Within HSE06, BaCaTi2O6 (space group No. 25) is found to have a cell length a of 3.879 Å, a b-axis lattice constant of 5.573 Å, a c lattice constant of 5.637 Å, a density ρ of 5.030 g/cc, a mean NN distance of 2.011 Å and a minimum distance from Ca to its nearest neighbors of 2.402 Å.